Calculated properties

TiSiO4 [Cmmm]; DFT-PBEsol (remark: doubtful); lowest optical phonon at the zone centre (negative if imaginary) 109.4 cm⁻¹; mean electronic relative permittivity 5.744; long-wavelength refractive index (mean over directions) 2.397
lithium indium telluride [No. 156]; PET-OMat-S (machine-learned potential); lowest optical phonon at the zone centre (negative if imaginary) 27.72 cm⁻¹
CoCu [No. 12]; EAM (force field); lowest optical phonon at the zone centre (negative if imaginary) 119.1 cm⁻¹
TaVP<sub>2</sub> [No. 44]; DFT-PBE; lowest optical phonon at the zone centre (negative if imaginary) 174.0 cm⁻¹
RuNiAl<sub>2</sub> [No. 123]; SevenNet-0 (machine-learned potential); lowest optical phonon at the zone centre (negative if imaginary) 117.1 cm⁻¹
SnGeSSe<sub>3</sub> [No. 6]; PET-MAD-S 1.6+D3(BJ) (machine-learned potential); lowest optical phonon at the zone centre (negative if imaginary) 77.95 cm⁻¹
Sn<sub>2</sub>SiGe<sub>3</sub> [No. 156]; DFT-PBEsol; lowest optical phonon at the zone centre (negative if imaginary) 40.14 cm⁻¹
WTiO<sub>4</sub> [No. 119]; PET-OMAD-S (machine-learned potential); lowest optical phonon at the zone centre (negative if imaginary) -51.29 cm⁻¹